2H-tungsten diselenide in P6₃/mmc, no. 194, (Hᵢ + O_Se) complex, 2H polytype, at the measured lattice, charge +1, C3v symmetry, local vibrational mode: the 3rd highest of 4 | r²SCAN | harmonic wavenumber: 479 cm^-1 | harmonic frequency with the defect's H replaced by D: 466 cm^-1 | harmonic vibrational frequency with ¹⁸O substituted for ¹⁶O at the defect O atom: 455 cm^-1
Ge dangling bond backed by two Si and one Ge near the interface of SiO₂ on relaxed Si₀.₇₅Ge₀.₂₅(001), 1.4 Å into the Si0.75Ge0.25 from interface 1, total charge +1, reaction: Ge-H + H in a bond of the channel → bare Ge + H2 | r2SCAN + harmonic transition-state theory (remark: one path at one site in one model; only H's modes are counted; no tunnelling; the same calculation in HSE06 missed its lab check) | kH/kD for the reverse reaction at 125 °C: 3.0 | kH/kD for the reverse reaction at 400 °C: 2.4
HZO in Pc, no. 7, Mn_Hf center, polar orthorhombic phase, Hf and Zr in alternate (001) planes, charge -1, spin 2, about C1 symmetry, nucleus: O with 1 Mn at 1.97 Å, 1 Hf at 2.07 Å and 1 Zr at 2.20 Å, 1.97 Å from the atom with the most spin | r2SCAN on HSE06 geometries (remark: the sign means little, as η is near 1) | nuclear quadrupole coupling constant of ¹⁷O: -3.27 MHz
[Zn(C₆H₁₂NO₄)(H₂O)₂]+ in water, octahedral, singlet, ligand bound by 2 alcohol OH, 1 amine N and 1 carboxyl O, protonated at coordinated alcohol O ×2; ligand, in any protonation state: bicinate | ωB97M-V/SMD//B3LYP-D4 with 12 explicit outer waters | summed IAO partial charge of the outer waters: 0.19 e
Ga₂O₃ with an amorphous structure, O atom (bonded to 3 Ga; 2.09 Å from the defect) at an O vacancy (charge 0; the missing O was bonded to 4 Ga; nearest metals Ga at 2.0 Å, Ga at 2.1 Å, Ga at 2.3 Å, Ga at 2.3 Å and Ga at 3.1 Å) | LAK on r2SCAN geometries (remark: such values missed their lab check; a learned potential made the glass) | C_Q (e²qQ/h) of ¹⁷O: 4.89 MHz
sinoite (disilicon dinitride oxide), (O_N + Al_Si) complex, charge +1, spin 1/2, about C1 symmetry, nucleus: Al with 2 O at 1.67 to 1.85 Å and 2 N at 1.78 to 1.90 Å, part of the defect, 1.9 Å from the atom with the most spin | DD-PBE0 on HSE06 geometries | aluminum-27 nuclear quadrupole coupling eQV_zz/h: -15.0 MHz | net spin within the atom's Voronoi cell: -0.005 electrons
an O vacancy in amorphous In-Si oxide (In:Si = 5:1), mean over sites | HISS + transition-state theory with r2SCAN prefactors (remark: a learned potential made the glass; not checked against measurements) | log10 of the vacancy hop rate (s⁻¹), lowest-barrier hop, charge state +2, 100 °C: 2.7 | log10 of the vacancy hop rate (s⁻¹), lowest-barrier hop, charge state +2, 250 °C: 5.7 | log10 of the vacancy hop rate (s⁻¹), lowest-barrier hop, charge state +2, 400 °C: 7.3
a-GaZnO (Ga:Zn = 1:2), O atom (neighbours Ga at 1.83 Å (which has 4 O), Zn at 1.84 Å (4 O), Zn at 1.94 Å (5 O)), pristine, quenched model 3, 1 eV broadening, energies calibrated against the measured ZnO peak | LAK with a full core hole on r2SCAN geometries (remark: such values missed their lab check; a learned potential made the glass) | leading-edge position of the O K-edge XAS at σ_abs = 0.25 Mb: 531.92 eV | intensity-weighted mean energy of the O K-edge absorption (528–548 eV): 538.74 eV | O K-edge XAS peak position (1st of 3 peaks): 535.5 eV | O K-edge XAS peak position (peak 2 of 3): 537.1 eV | O K-edge absorption peak energy (3rd of 3 peaks): 542.1 eV
loss of one H atom from adsorbed RhH(PF₃)₄ to the Rh(111) surface, leaving Rh(PF₃)₄* and H*, at a CO precoverage of 5.7 per nm², supercell area of 1.57 nm² | harmonic transition-state theory on rev-vdW-DF2 (remark: this method missed its lab check on clean surfaces' barriers; any barrier to entering the layer is left out; may be too fast, as any rise to the separated fragments isn't counted) | log10 of the unblocked reaction probability per gas-surface encounter at 300 °C (no blocking by the layer): -0.3
bare anatase TiO₂(101) slab, ordered monolayer of C6H6O (R-OH → RO* + H*, R = phenyl, H* on a surface anion), 3.45 molecules per square nanometre, with 2 in the computational cell | rev-vdW-DF2 (remark: this kind of calculation missed its lab check; such tilts were far too large) | mean θ_tilt (tail axis to surface normal): 37.5 °
the gas-phase protolysis MoCp2Cl2 + HI → MoCpCl2I + CpH | transition-state theory with Eckart tunneling on ωB97M-V//ωB97X-D3(BJ) (remark: this method missed its lab check on rates; needs a change of spin, so may be far slower) | log10 of the high-pressure-limit rate constant (cm³ molecule⁻¹ s⁻¹) for the triplet pathway at 100 °C: -34.8 | log10 of the high-pressure-limit rate constant (cm³ molecule⁻¹ s⁻¹) for the triplet pathway at 200 °C: -30.3 | log10 of the high-pressure-limit rate constant (cm³ molecule⁻¹ s⁻¹) for the triplet pathway at 300 °C: -27.3 | log10 of the high-pressure-limit rate constant (cm³ molecule⁻¹ s⁻¹) for the triplet pathway at 400 °C: -25.2
β-Si₃N₄(0001) with surface densities of 6.0 nm⁻² for NH₂ and 6.0 nm⁻² for NH, band of the Si-N stretch of NH2 bonded to Si (3 modes per cell) at the reacting site after the step N-H* + HfBr4 → N-HfBr3* + HBr, 1.5 nm² surface cell | r2SCAN+rVV10 (remark: such values missed their lab check in r2SCAN+rVV10; the product may have lower forms; less sure, as it couples to atoms that were held) | harmonic vibrational frequency of the band's lowest mode: 836 cm^-1 | harmonic wavenumber of the highest mode in the band: 862 cm^-1
gaseous Si(GeH3)(NMe2)3, name: tris(dimethylamino)(germyl)silane | B2GP-PLYP-D3(BJ)//ωB97X-D3(BJ) (remark: not checked against measurements) | ionization energy without geometry relaxation: 7.55 eV | adiabatic IP: 7.29 eV
amorphous-phase GeS₂, reaction S-S + H2O → S-OH + H-S of one molecule with one S-S bond, one 2.06 Å S–S bond picked for a low transition state, attacked S bonded to 1 S and 1 Ge, leaving S bonded to 1 S and 1 Ge at 106° to the bond | transition-state theory on r2SCAN+rVV10 (remark: not checked against measurements; a learned potential made the glass; other bonds change too; no tunnelling or back reaction) | log10 of the frequency factor in s⁻¹ at 900 °C, zero-point term included: 13.4
SiMe3(NMe2) adsorbed on bare InAs(110), coverage 0.64 per nm², intact | RPBE-D3//r2SCAN+rVV10 (remark: the same calculation in r2SCAN+rVV10 missed its lab check) | binding energy to the surface (negative if bound): -0.85 eV
the reaction Ru(C6H6)(chd)* → Ru(cyclo[CH2CHCHCHCHCH])(C6H6)* + H* on Al-terminated RuAl(100) precovered with 14.9 Al per nm², 1.61 nm² cell, chd: 1,3-cyclohexadiene | r2SCAN+rVV10//rev-vdW-DF2 (remark: the same calculation in rev-vdW-DF2 missed its lab check on clean surfaces' barriers; the barrier may be too high, as the path starts above the reactants' lowest state; the layer is metastable; the barrier may be too low, as DFT didn't follow the whole path) | forward barrier Ea,fwd, referenced to the adsorbed reactant: 0.66 eV | ETS − E(gas-phase reactant): -0.15 eV | ΔEa,app (covered − clean), with gas-phase reference states: -0.45 eV